First-principles data

According to r2SCAN+rVV10, single-layer α-In2Se3-structured In2SSe2 with atomic planes Se/In/S/In/Se from the bottom up (clamped-lattice coherent switching out of the fourfold-below, sixfold-above state, path coordinate s taken over all atoms) (remark: not checked against measurements) has an energy along the path relative to s = 0, at s = 2.19 Å of 55.7 meV per 5-atom cell and an energy along the path relative to s = 0, at s = 2.45 Å of 57.1 meV per 5-atom cell.